Calculated properties

With r2SCAN on r2SCAN+rVV10 geometries, we obtain for an isolated slab of 6 cation layers cut parallel to the (100) plane of β-Ga2O3 (space group C2/m) (indexed on a 12.2 × 3.0 × 5.8 Å cell, 2×1 cell, with 1 × (3 O replaced by 2 N) on each face per 35 Å² cell) (remark: not checked against measurements) a surface energy σ (mean of both faces, relative to the crystal and free NH3 and H2O at 0 K) of 2.76 J m⁻², an energy relative to the bulk β (C2/m) phase and free NH3 and H2O at 0 K of 508.5 meV per cation, a total energy change from the clean film per replacement of 3 O by 2 N, with NH3 uptake and H2O release (exothermic if negative) of 4.615 eV and a magnitude of the vacuum-level offset between the two faces of 0.00 eV. With PBEsol on r2SCAN+rVV10 geometries, we obtain for a free-standing (010) slab of antipolar orthorhombic (Pbca) ZrO2 with 6 cation layers (indexed with a = 10.1 Å, b = 5.3 Å, c = 5.1 Å, clean slab biaxially strained by -3%) (remark: not checked against measurements) a surface energy σ (mean of both faces, relative to the equally strained crystal) of 1.74 J m⁻², an energy with respect to strain-free monoclinic bulk (P21/c) of 535.3 meV per cation, an E_bulk(parent crystal, same strain) − E_bulk(monoclinic P21/c, unstrained) of 98.5 meV per cation and a magnitude of the vacuum-level offset between the two faces of 0.00 eV. Calculations on a (111)-oriented surface of Rh2Si (Pnma, orthorhombic) (outer planes as cut: Si/Rh/Rh/Si at depths of 0.0/0.1/0.3/0.4 Å, axes: 5.5 × 3.9 × 7.4 Å) with RPBE//rev-vdW-DF2 (remark: not checked against measurements) yield a surface energy σ (at mid-range chemical potentials) of 2.01 J m⁻². Calculations on an isolated slab with 5 metal-atom layers built from bulk P21/c HfO2 in the (111) orientation (4 × (O → 2 F) per face per cell, cell area 49 Å²) with LDA on r2SCAN+rVV10 geometries (remark: not checked against measurements) yield a surface energy σ (mean of both faces, relative to the crystal and free HF and H2O at 0 K) of -0.79 J m⁻², an energy with respect to the bulk monoclinic (P21/c) phase and isolated HF and H2O molecules at 0 K of -238.2 meV per cation, a reaction energy relative to the bare film per O replaced by 2 F, consuming HF and releasing H2O (negative if favorable) of -1.842 eV and a magnitude of the vacuum-level offset between the two faces of 0.00 eV. Calculations on a (310)-oriented surface of CoSi (P213, cubic) (outer planes as cut: Si/Si/Co/Si at depths of 0.0/0.2/0.3/0.6 Å) with RPBE//rev-vdW-DF2 (remark: not checked against measurements) yield a surface energy σ (at mid-range chemical potentials) of 1.91 J m⁻². With one-shot HSE06 on r2SCAN+rVV10 orbitals and geometries, we obtain for I41/amd TiO2 (anatase) as a freestanding (001) slab 6 cation layers thick (2×2 supercell, 8 H2O adsorbed on each surface per 57 Å² cell) (remark: the same calculation in r2SCAN+rVV10 missed its lab check) a surface energy σ (mean of both faces, relative to the crystal and free H2O at 0 K) of -0.56 J m⁻² and a ΔE_ads per H2O vs. the bare slab (exothermic if negative) of -0.733 eV. With r2SCAN+rVV10 on rescaled PBEsol geometries, we obtain for a (01-19)-oriented surface of Ru (P63/mmc, hexagonal) (off-cut from (0001), not reconstructed) (remark: not checked against measurements) a surface energy σ of 3.46 J m⁻². With LDA on r2SCAN+rVV10 geometries, we obtain for a free-standing (100) film of 4 cation layers cut from body-centred tetragonal (P42/mnm) GaN (pristine surface, indexed using lattice parameters 5.5, 5.5 and 3.2 Å) (remark: not checked against measurements) a surface energy σ (mean of both faces) of 1.32 J m⁻², an energy relative to bulk wurtzite (P63mc) of 484.9 meV per cation, an energy of the crystal that it was cut from relative to the bulk wurtzite (P63mc) phase of 124.9 meV per cation and a magnitude of the vacuum-level offset between the two faces of 0.00 eV. With r2SCAN+rVV10//rev-vdW-DF2, we obtain for a (001)-oriented surface of PtSi (Pnma, orthorhombic) (outer planes as cut: Pt/Si/Si/Pt at depths of 0.0/0.7/1.7/2.3 Å, axes: 5.7 × 3.6 × 6.0 Å) (remark: not checked against measurements) a surface energy σ of 2.38 J m⁻². Calculations on a free-standing (001) slab of polar orthorhombic (Pca21) Hf0.5Zr0.5O2 with 2 cation layers ([001] polar axis, Hf and Zr on alternating atomic planes, coverage per 26 Å² of 1 OH⁻ (positive face) and 1 H⁺ (negative face)) with r2SCAN on r2SCAN+rVV10 geometries (remark: not checked against measurements; it may have no barrier to the lower form; only metastable) yield a surface energy σ (mean of both faces, relative to the crystal and free H2O at 0 K) of 1.16 J m⁻² and an energy above the monoclinic bulk (space group P21/c), with H2O referenced to the free molecule at 0 K of 1014.5 meV per cation. With r2SCAN+rVV10//rev-vdW-DF2, we obtain for the (112) surface of MoSi2 (I4/mmm) (outer planes as cut: Mo/Si/Si/Mo at depths of 0.0/0.6/1.3/2.0 Å, axes: 3.2 × 3.2 × 7.9 Å) (remark: not checked against measurements) a surface energy σ (at mid-range chemical potentials) of 3.49 J m⁻². With optB88-vdW//rev-vdW-DF2, we obtain for a (213)-oriented surface of VAl3 (I4/mmm, tetragonal) (outer planes as cut: Al/V/Al/Al at depths of 0.0/0.4/0.7/1.1 Å, axes: 3.8 × 3.8 × 8.3 Å) (remark: not checked against measurements) a surface energy σ (at mid-range chemical potentials) of 1.92 J m⁻². Calculations on a free-standing (01-11) film of 4 cation layers cut from hexagonal (P-3m1) La2O3 (indexed on a 3.9 × 3.9 × 6.1 Å cell, bare) with LDA on r2SCAN+rVV10 geometries (remark: not checked against measurements) yield a surface energy σ (mean of both faces) of 0.85 J m⁻², an energy relative to the bulk hexagonal (P-3m1) phase of 364.8 meV per cation and a magnitude of the vacuum-level offset between the two faces of 0.00 eV. With optB88-vdW//rev-vdW-DF2, we obtain for a (201)-oriented surface of CuAl (C2/m, monoclinic) (outer planes as cut: Al/Al/AlCu/Cu3 at depths of 0.0/0.7/0.8/1.5 Å, axes: 12.1 × 4.1 × 6.9 Å) (remark: not checked against measurements) a surface energy σ (at mid-range chemical potentials) of 1.41 J m⁻². With RPBE//rev-vdW-DF2, we obtain for a (102)-oriented surface of Ni2Si (Pnma, orthorhombic) (outer planes as cut: Ni/Ni/Si/Si at depths of 0.0/0.5/0.7/0.8 Å, axes: 5.0 × 3.7 × 7.0 Å) (remark: not checked against measurements) a surface energy σ (at mid-range chemical potentials) of 1.65 J m⁻². Calculations on a free-standing (11-20) film of 3 cation layers cut from wurtzite (P63mc) ZnO (bare) with HSE06 on r2SCAN+rVV10 geometries (remark: not checked against measurements) yield a surface energy σ (mean of both faces) of 1.08 J m⁻², an energy relative to bulk wurtzite (P63mc) of 653.1 meV per cation and a magnitude of the vacuum-level offset between the two faces of 0.00 eV. Calculations on an unsupported w-AlN(0001) film (P6_3mc, 6 cation layers) (2×2 in-plane supercell, A = 33 Å², 3 NH2⁻ added to the positive termination and an equal number of H⁺ to the negative one) with r2SCAN on r2SCAN+rVV10 geometries (remark: not checked against measurements) yield a surface energy σ (mean of both faces, relative to the crystal and free NH3 at 0 K) of 0.58 J m⁻², an E_rel (refs. bulk P63mc WZ and free NH3, 0 K) of 100.1 meV per cation and a ΔE per surface charge pair added by NH3 uptake, vs. the bare slab (negative if favorable) of -4.512 eV. With RPBE//rev-vdW-DF2, we obtain for the (011) surface of HfSi (Pnma) (outer planes as cut: Si2/Hf2/Hf2/Si2 at depths of 0.0/0.8/1.6/2.4 Å, axes: 6.9 × 3.8 × 5.2 Å) (remark: not checked against measurements) a surface energy σ of 1.76 J m⁻². With r2SCAN+rVV10//rev-vdW-DF2, we obtain for a (01-11)-oriented surface of Ni2Al3 (P-3m1, trigonal) (outer planes as cut: Al/Al/Ni/Al at depths of 0.0/1.1/1.4/1.9 Å, axes: 4.0 × 4.0 × 4.9 Å) (remark: not checked against measurements) a surface energy σ (at mid-range chemical potentials) of 2.24 J m⁻². Calculations on the (0001) surface of NbSi2 (P6422) with RPBE//rev-vdW-DF2 (remark: not checked against measurements) yield a surface energy σ of 2.09 J m⁻². With rev-vdW-DF2, we obtain for a (10-10)-oriented surface of Pd2Si (P-62m, hexagonal) (outer planes as cut: Si/Pd/Pd/Si at depths of 0.0/0.3/1.5/1.9 Å) (remark: not checked against measurements) a surface energy σ (at mid-range chemical potentials) of 2.12 J m⁻², a surface energy σ (Si-poor limit) of 2.34 J m⁻² and a surface energy σ (Si-rich limit) of 1.89 J m⁻². Calculations on an isolated slab of 8 cation layers cleaved from bulk Fm-3m fluorite CeO2 parallel to (110) (NH3 coverage of 1 per 42 Å² on each side) with PBEsol on r2SCAN+rVV10 geometries (remark: not checked against measurements) yield a surface energy σ (mean of both faces, relative to the crystal and free NH3 at 0 K) of 0.88 J m⁻², an energy relative to the bulk cubic (fluorite, Fm-3m) phase and free NH3 at 0 K of 285.1 meV per cation and a ΔE_ads per NH3 vs. the bare slab (exothermic if negative) of -0.720 eV. With RPBE//rev-vdW-DF2, we obtain for a (11-22)-oriented surface of VSi2 (P6222, hexagonal) (outer planes as cut: VSi2/VSi2/VSi/Si at depths of 0.0/0.3/0.6/0.7 Å) (remark: not checked against measurements) a surface energy σ of 1.97 J m⁻².